formula  space group  case  method  result
Hf5NbN6  R32  Sn incorporated on the Hf sublattice (Sn_Hf) (site 2 of 2), 20% Sn substitution  r2SCAN-L  density of states within about 0.4 eV of the Fermi level 0.282 states/eV per atom
211 MAX phase Ta2AlC  -  -  HSE06 hybrid DFT  density of states within about 0.4 eV of the Fermi level 0.255 states/eV per atom
YRh2NiB  P2/m  O incorporated on the B sublattice (O_B), substituted fraction x = 1/6  HSE06 hybrid DFT  density of states within about 0.4 eV of the Fermi level 0.200 states/eV per atom
Ca2AgSi3  Fmmm  -  optB86b-vdW  density of states within about 0.4 eV of the Fermi level 0.235 states/eV per atom
W2TiSi2C5  R3m  neutral antisite W on the Si sublattice (W_Si) (site 1 of 2), 40-atom supercell  r2SCAN meta-GGA  density of states within about 0.4 eV of the Fermi level 0.361 states/eV per atom
PtAu2Cu4  I4/mmm  -  r2SCAN meta-GGA  density of states within about 0.4 eV of the Fermi level 0.312 states/eV per atom
Ag3CuAl3  I4mm  -  HSE12  density of states within about 0.4 eV of the Fermi level 0.207 states/eV per atom
L12 Pt3In  -  Fe incorporated on the In sublattice (Fe_In), substituted fraction x = 1/8  r2SCAN meta-GGA  density of states within about 0.4 eV of the Fermi level 0.653 states/eV per atom; spin polarisation near the Fermi level 0.93 %; largest spin moment on one atom 3.664 μB
PtTa2S6  C2/m  -  SOGGA  density of states within about 0.4 eV of the Fermi level 0.153 states/eV per atom
TiPd7  C2/m  Au incorporated on the Pd sublattice (Au_Pd) (next to 12 Pd), substituted fraction x = 1/28  r2SCAN+rVV10  density of states within about 0.4 eV of the Fermi level 0.762 states/eV per atom
Y2TeS  P6_3/mmc  -  TM  density of states within about 0.4 eV of the Fermi level 0.334 states/eV per atom
CoPtNi3Al3  Amm2  -  SOGGA  density of states within about 0.4 eV of the Fermi level 0.692 states/eV per atom
Cu2PdGeSe4  I-42m  -  mBEEF  density of states within about 0.4 eV of the Fermi level 0.548 states/eV per atom
Y2Pd5Si2  P4/mmm  -  OFR2  density of states within about 0.4 eV of the Fermi level 0.351 states/eV per atom
MnNi3S4  P-43m  Se substituting for S, 1 in 16  optB88-vdW  density of states within about 0.4 eV of the Fermi level 0.590 states/eV per atom
Pd3AuSn2Sb6  R-3  -  r2SCAN+SOC  density of states within about 0.4 eV of the Fermi level 0.427 states/eV per atom